Simulation summary

[HSE06@PBE] Ta3NbO10 in Pm, at 5 GPa: calculated energy band gap = 3.96 eV